Calculated properties

compound  symmetry  case  theory  remark  result
tetragonal CaMg$_{2}$CdTe$_{2}$Se$_{2}$  I4/mmm, tetragonal  -  PBEsol  -  elastic constant C33 105.4 GPa; elastic constant C44 26.50 GPa; highest zone-centre vibration of the computed cell 210.4 cm⁻¹; Poisson's ratio (Hill average) 0.263; longitudinal speed of sound in a polycrystal 4.328 km/s; transverse speed of sound in a polycrystal 2.455 km/s
monoclinic Sr$_{2}$SiCN$_{4}$  C2/m, monoclinic  substitutional B on the Si site, 1/4 substitution  PBEsol+D3  -  net spin moment of the cell 1 μB; largest spin moment on one atom 0.363 μB
monoclinic Pt$_{2}$Pd$_{8}$Bi  C2/m, monoclinic  (100) slab, 6.9 Å thick layer  HSE06  doubtful: it includes the strain energy of another functional's geometry  surface energy 1.86 J/m²
rhombohedral PtNi$_{2}$Sn$_{4}$  R$\bar{3}$m, rhombohedral  (0001) slab, 8.9 Å thick layer  r2SCAN+rVV10  -  work function 3.98 eV